## Mg2NbRh4In (P4/mmm), Ni substituting for Rh, 1 in 16
r²SCAN results
average DOS within approximately ±0.4 eV of the Fermi level: 0.369 states/eV per atom